DFT results

low-cristobalite SiO2 (101) facet terminated by single silanols at 4.9/nm², O atom (in C12H21O5Ti; bonded to O and C; one of 2 alike) of the adsorbed product of the step O-Ti(C5Me5)(OMe)2* + O3 → O-Ti(OMe)2(C5Me5O3)* (earlier: Ti(C5Me5)(OMe)3 binds at O-H and loses OMe as MeOH), coverage 0.61 × 10¹⁴ cm⁻²; r2SCAN ΔSCF on r2SCAN+rVV10 geometries (remark: not checked against measurements; the product may have lower forms; less sure, as electrons probably drifted into a level that the hole pulls down); O 1s core-electron binding energy shift (ΔCEBE) relative to O bound to O in an isolated O3 molecule: -2.94 eV; O 1s final-state shift with respect to O bound to O in gas-phase O3: -1.93 eV
amorphous SiO2 on an amorphous InGaZnO4 substrate, O atom (bonded to 1 O at 1.43 Å and 1 Si at 1.65 Å with an angle of 107°; bonded to the added O; 1.2 Å into the amorphous SiO2 from the interface) at interstitial O (charge 0; 1.6 Å into the amorphous SiO2 from the interface) in a stack; HSE06 ΔSCF (remark: atoms' shifts narrowly missed their lab check; one small model of the interface; includes this model's interface dipole); oxygen 1s binding energy minus its average over the interior of the amorphous InGaZnO4 lacking the defect: 3.12 eV
bare rutile TiO2(110), O atom (in C5H7O2; bonded to C, and to Ti of the surface; one of 2 alike) of reacted acetylacetone (enol) (split into C5H7O2 (on Ti) and H (on O)), coverage 0.87 per nm²; PBEsol ΔSCF on r2SCAN+rVV10 geometries (remark: not checked against measurements; other products may be lower); core-level shift (CLS) of O 1s with respect to O bound to C in the free acetylacetone molecule: 0.14 eV
surface-fluorinated monoclinic HfO2(001) bearing 7.6 bridging fluorine atoms per square nanometer, O atom (bonded to H and C; donating an H bond to O) of intact adsorbed HCOOH, coverage 0.95 × 10¹⁴ cm⁻²; r2SCAN ΔSCF on r2SCAN+rVV10 geometries (remark: not checked against measurements; one of several forms of this termination; the surface is metastable, as it has a lower form); binding-energy shift ΔEb of the O 1s photoemission peak, taking O attached to both H and C in gas-phase HCOOH as zero: -1.42 eV; O 1s initial-state CLS relative to the O bonded to H and C in the free HCOOH molecule: 0.37 eV; final-state (screening) part of the O 1s shift relative to O bonded to H and C in gaseous HCOOH: -1.79 eV
Al2O3-covered, cation-terminated In0.5Ga0.5As(001), O atom (bonded to 3 Al at 1.75 to 1.84 Å; 1.7 Å from the defect's centre; 2.2 Å into the amorphous Al2O3 from the interface) at an O vacancy (charge +2; 1.7 Å into the amorphous Al2O3 from the interface) in a stack; PBEsol ΔSCF on HSE06 geometries (remark: atoms' shifts narrowly missed their lab check; one small model of the interface; the alloy is an ordered stand-in); change in the same atom's O 1s binding energy on introducing the defect: 2.68 eV; initial-state component of the O 1s CLS vs. the same atom in the defect-free cell: 2.31 eV; final-state relaxation contribution to the O 1s BE shift vs. the same atom with no defect: 0.37 eV
SiO2 film on a relaxed Si0.75Ge0.25(001) substrate, O atom (bonded to 2 Si at 1.59 to 1.66 Å with an angle of 132°; 3.4 Å from the defect's centre; 1.3 Å into the amorphous SiO2 from the interface) at a Ge dangling bond (backed by three Si) (charge -1; 0.4 Å into the Si0.75Ge0.25 from the interface) in a stack; r2SCAN ΔSCF on HSE06 geometries (remark: atoms' shifts narrowly missed their lab check; one small model of the interface; the alloy is an ordered stand-in); change in the same atom's O 1s binding energy on introducing the defect: -0.75 eV
a-InGaZnO (In:Ga:Zn = 5:1:3), O atom (of a hydroxyl; neighbours Zn at 2.02 Å (which has 5 O), In at 2.17 Å (5 O), In at 2.54 Å (6 O); H at 1.007 Å; 1.01 Å from the defect) at interstitial H (charge -1; as a hydroxyl; nearest metals Zn at 2.3 Å, In at 2.6 Å, Ga at 2.8 Å, In at 2.9 Å and Zn at 3.0 Å); LAK ΔSCF on r2SCAN geometries (remark: a learned potential made the glass; it may ionize in a larger cell; metals trap two of the electrons, and in HSE06 such forms are almost never as stable as charge +1; without the cell's charged background, about 0.2 eV higher per unit of positive charge); ΔBE(O 1s) relative to the O mean in the defect-free film: 1.10 eV
non-crystalline Ga2O3, O atom (neighbours Ga at 1.84 Å (which has 4 O), Ga at 1.85 Å (4 O), Ga at 2.13 Å (5 O)), melt-quench model no. 7, without defects; LAK ΔSCF on r2SCAN geometries (remark: not checked against measurements; a learned potential made the glass); ΔBE(O 1s) relative to the O mean in the defect-free film: -0.08 eV
amorphous HfO2 on amorphous InGa3Zn2O8, O atom (bonded to 1 H at 0.97 Å, 1 Ga at 1.95 Å, 1 Hf at 2.25 Å and 1 In at 2.29 Å; bonded to the added H; 2.0 Å into the amorphous InGa3Zn2O8 from the interface) at a Ga vacancy with added 3 H (charge 0; 2.5 Å into the amorphous InGa3Zn2O8 from the interface) in a stack; HSE06 ΔSCF (remark: atoms' shifts narrowly missed their lab check; one small model of the interface); change in the same atom's O 1s binding energy on introducing the defect: 1.14 eV
non-crystalline Al2O3 on the (-201) plane of beta-phase Ga2O3, O atom (bonded to 1 H at 0.96 Å and 3 Ga at 1.95 to 2.22 Å; bonded to the added H; 3.2 Å into the β-Ga2O3 from the interface) at interstitial H (charge +1; 4.0 Å into the β-Ga2O3 from the interface) in a stack; r2SCAN ΔSCF on HSE06 geometries (remark: atoms' shifts narrowly missed their lab check; one small model of the interface; the glass has partly ordered); O 1s binding-energy shift (ΔEB) with respect to the average line in the β-Ga2O3 without the defect: 2.30 eV
amorphous Al2O3 on an amorphous InGaZnO4 substrate, O atom (bonded to 1 Zn at 1.94 Å, 1 Ga at 1.99 Å and 1 In at 2.10 Å; 2.8 Å from the defect's centre; 6.6 Å into the amorphous InGaZnO4 from the other interface) at an O vacancy with added 2 H (charge +4; 6.3 Å into the amorphous InGaZnO4 from the interface) in a stack; r2SCAN ΔSCF on HSE06 geometries (remark: atoms' shifts narrowly missed their lab check; one small model of the interface; includes a wider rearrangement of the stack; an unsure alignment; the passivant doesn't stay bonded at the defect); oxygen 1s binding energy minus its average over the interior of the amorphous InGaZnO4 lacking the defect: 0.78 eV
La2O3(0001) (hexagonal, hydroxylated, 10.0 OH/nm²), surface O atom (bonded to 3 La, and to Hf of the adsorbate; 0.7 Å below the adsorbate-free surface's top heavy atom) beside intact adsorbed HfCl4, coverage 0.83 × 10¹⁴ cm⁻²; r2SCAN ΔSCF on r2SCAN+rVV10 geometries (remark: its lab check passed, but had no case like this; one of several forms of this termination; the surface is metastable, as it has a lower form; the substrate's O line converged slowly; a bond of the surface opens; a little less sure, as it converged slowly); XPS chemical shift of O 1s from the substrate component: 1.06 eV; ΔBE_final(O 1s) vs. substrate peak: 0.25 eV